Simulation summary

wurtzite ZnO (space group P63mc), Pt on Zn's site, charge -1, 1 unpaired electron, Pt relaxed off the site, no free-carrier scattering, 1e20 defects/cm³, averaged over directions / PBEsol (partly with r2SCAN force constants) + T-matrix and Boltzmann transport (remark: the same calculation in r2SCAN missed its lab check on dopants that give free carriers; the defect's scattering is probably a little low; leaves out scattering by the defect's spin or reorientation) / κ_lat(200 K) 25.0 W/(m·K) / κ_lat(400 K) 15.5 W/(m·K) / κ_lat(600 K) 11.1 W/(m·K)